| formula | case | method | remark | result |
|---|---|---|---|---|
| Cl–Au pair (neutral atoms, isolated) | state: lowest found, energy reference: free atoms | scalar-relativistic LDA | not checked against measurements | interaction energy at a separation of 0.7 Å 616.8 eV; interaction energy at a separation of 0.8 Å 367.7 eV; interaction energy at a separation of 0.9 Å 221.0 eV; interaction energy at a separation of 1 Å 135.1 eV; interaction energy at a separation of 1.1 Å 83.72 eV; interaction energy at a separation of 1.2 Å 51.87 eV |
| Rh–Ag pair (neutral atoms, isolated) | state: lowest found, energy reference: free atoms | scalar-relativistic PBE0 | not checked against measurements | interaction energy at a separation of 1.4 Å 37.27 eV; interaction energy at a separation of 1.5 Å 23.72 eV; interaction energy at a separation of 1.6 Å 14.99 eV; interaction energy at a separation of 1.8 Å 5.502 eV; interaction energy at a separation of 2 Å 1.114 eV; interaction energy at a separation of 2.2 Å -0.781 eV |
| Mn–Tc pair (neutral atoms, isolated) | state: lowest found, energy reference: free atoms | scalar-relativistic r2SCAN | not checked against measurements | interaction energy at a separation of 0.6 Å 974.6 eV; interaction energy at a separation of 0.7 Å 528.2 eV; interaction energy at a separation of 0.8 Å 291.8 eV |
| an isolated pair of neutral B atoms | lowest electronic state found, relative to the separate atoms | scalar-relativistic LDA | not checked against measurements | interaction energy at a separation of 0.25 Å 440.6 eV; interaction energy at a separation of 0.3 Å 294.1 eV; interaction energy at a separation of 0.35 Å 203.1 eV; interaction energy at a separation of 0.4 Å 144.9 eV; interaction energy at a separation of 0.45 Å 106.7 eV; interaction energy at a separation of 0.5 Å 80.88 eV |
| B–Mg pair (neutral atoms, isolated) | state: lowest found, energy reference: free atoms | scalar-relativistic ωB97M-V | not checked against measurements | interaction energy at a separation of 0.7 Å 70.36 eV; interaction energy at a separation of 0.8 Å 46.29 eV; interaction energy at a separation of 0.9 Å 32.20 eV; interaction energy at a separation of 1 Å 23.29 eV; interaction energy at a separation of 1.1 Å 17.10 eV; interaction energy at a separation of 1.2 Å 12.47 eV |
| an isolated pair of neutral Mn and W atoms | lowest electronic state found, relative to the separate atoms | scalar-relativistic CCSD(T) | not checked against measurements; lacks spin-orbit coupling, which matters here; less sure, as one determinant describes the pair poorly | interaction energy at a separation of 1.5 Å 5.549 eV |
| an isolated pair of neutral B and Ta atoms | lowest electronic state found, relative to the separate atoms | scalar-relativistic Hartree-Fock | not checked against measurements | interaction energy at a separation of 0.45 Å 784.3 eV; interaction energy at a separation of 0.5 Å 571.8 eV; interaction energy at a separation of 0.6 Å 322.4 eV |
| an isolated pair of neutral Al and Ar atoms | lowest electronic state found, relative to the separate atoms | scalar-relativistic CCSD(T) | not checked against measurements | interaction energy at a separation of 2.8 Å 0.184 eV; interaction energy at a separation of 3 Å 0.085 eV; interaction energy at a separation of 3.25 Å 0.020 eV |